With DFT-r2SCAN, we obtain for Fe1 Ga3 V12 (Pmmm) a 4p-projected electron count per Ga site in the occupied bands of 2.7 and an occupied Ga 4p band center relative to the Fermi level of -2.93 eV.